First-principles data

Compound & Space group & Functional & Calculated energy gap [eV] & experiment \\
\hline
scandium silver sulfide ScAgS2 & P3m1 & GGA-PBEsol & 1.34 & - \\
magnesium aluminum selenide Mg2Al2Se5 & P-3m1 & HSE06+D3 & 2.19 & - \\
vanadium tin platinum selenide VSnPt2Se8 & C2/m & HSE & 0.00 & - \\
AlB2-type TaB2 & - & v2-sregTM & 0.00 & band gap 0 eV (metallic, no gap) \\